Calculated properties

r2SCAN gives hexagonal ε-niobium(III) nitride (at 6 GPa) a volume strain εV of -1.817 %.

HSE06 gives Cs2NiTeO6 (P-3m1) (at 16 GPa) a volume strain εV of -23.56 %.

r²SCAN+D3(BJ) gives C2H7N3O2 (P-1) (at 3 GPa) a volume strain εV of -9.100 %.

r2SCAN gives intermetallic Ni2Cu4Al9 (P-3m1, trigonal) (at 10 GPa) a volume strain εV of -6.570 %.